{"compound": "O3(ads) → O2(ads) + O(ads) on Rh(111) at an O precoverage of 6.0 nm⁻²", "system": "surface cell area 1.01 nm²", "method": "rev-vdW-DF2", "remark": "this method missed its lab check on clean surfaces' barriers; an adsorbed state may be short-lived; it may split as it lands", "activation energy from the adsorbed reactant [eV]": 0.03}
{"compound": "reaction C2H6(a) → C2H5(a) + H(a) on Al-terminated γ-TiAl(110)", "method": "RPBE//rev-vdW-DF2", "activation energy from the adsorbed reactant [eV]": 1.77, "apparent activation barrier, referenced to the gas-phase reactant [eV]": 1.84}